GaAl3AsSb3 in Amm2 | N12 (remark: without LO-TO splitting) | highest zone-center phonon frequency 351 cm⁻¹
BaIrAsO6 in P312 | LDA | shear modulus (Hill average) 43.75 GPa | Young's modulus (Hill average) 116.6 GPa | elastic constant C11 230.7 GPa | elastic constant C12 127.9 GPa | elastic constant C13 67.34 GPa | elastic constant C33 130.2 GPa
MgPbSn4Se6 in P2/m, +1.2% shear strain between [001] and [010] | r2SCAN | mean distance to the nearest neighbour 2.891 Å | shortest distance from Mg to its first shell of neighbours 2.794 Å | longest distance from Mg to its first shell of neighbours 2.902 Å
tungsten aluminum oxide WAlO4 in C2/m, -1% biaxial strain parallel to (001) | HSE06 | calculated band gap 2.35 eV